First-principles data

r2SCAN+rVV10 gives AlNbIrTe5 [P63mc] (remark: the magnetic order is undecided) a net spin moment of 0.09 μB/atom.